crystal  space group  system  theory  remark  spin density integrated over the atom's Voronoi cell [electrons]
diamond cubic silicon  -  Co on a lattice site, charge -2, spin 3/2, about Td symmetry, nucleus: Si with 4 Si at 2.35 to 2.36 Å, 7.71 Å from the atom with the most spin, mean of 12 alike  DD-PBE0 on HSE06 geometries  sensitive to the k-mesh  0.007
4H-SiC  P63mc  Fe on Si's site, 4H polytype, charge -2, spin 2, on the hexagonal site of Si, about Cs symmetry, nucleus: Fe with 4 C at 2.04 to 2.05 Å, part of the defect and with the most spin  PBEsol on HSE06 geometries  sensitive to the k-mesh  3.103